Computed values

Crystal	Space group	Case	Theory	Result
As2 O8 Pb3	P2_1/c, No. 14	(100) slab	DFT-r2SCAN	semilocal electron affinity 1.92 eV; semilocal ionisation energy 5.85 eV
Cu1 Ni2 Ti1	Pmmn, No. 59	-	DFT-r2SCAN	elongation of the equilibrium shape 1.06; flatness of the equilibrium shape 1.01; mean surface energy of the equilibrium shape 2.287 J/m²; formation energy of a 5 nm particle -0.114 eV per atom; sphericity of the equilibrium shape 0.96
Lu1 O3 Y1	Pnma, No. 62	-	r²SCAN+rVV10	magnetic moment 0.00 μB per atom
C3 Pb1 Ti4	P6_3/mmc, No. 194	-	r²SCAN+rVV10	volume 12.7 Å³ per atom